First-principles data

## orthorhombic Cs2AgCuO2 (space group Fmmm, no. 69)
hybrid DFT (HSE06) results
calculated energy band gap: 2.6 eV